Within TM, NbNi7 in Fm-3m (remark: doubtful) is found to have a mean density of states in a window of roughly ±0.2 eV centred on EF of 1.058 states/eV per atom, a near-EF spin polarization of -52.62 % and a highest spin magnetic moment among all atomic sites of 0.840 μ_B.
Within WC, Pb2TiBaO6 in #99 is found to have a calculated min. direct gap of 1.082 eV.
Sn3ZnSe4 in R-3m was studied in PET-MAD-S 1.6 (machine-learned potential), where its atomic volume equals 25.0 A^3/atom.
Ga4Cu8Mn2TiSc in #139 was studied in PET-OMat-S (machine-learned potential), where its lowest zone-center optical phonon frequency (negative if imaginary) equals 40.75 1/cm.